[DFT-PBEsol] In3S4 (C2/m): formation energy = -0.54 eV/atom
[DFT-PBEsol] TiFeGe (P63/mmc): formation energy = -0.51 eV/atom
[SevenNet-0 (machine-learned potential)] TiMoIr4Ag2 (P-4m2): formation energy = -0.09 eV/atom
[mBEEF] LiNaBi2Ti4O12 (Amm2) (remark: doubtful: it includes the strain energy of another functional's geometry): formation energy = -2.66 eV/atom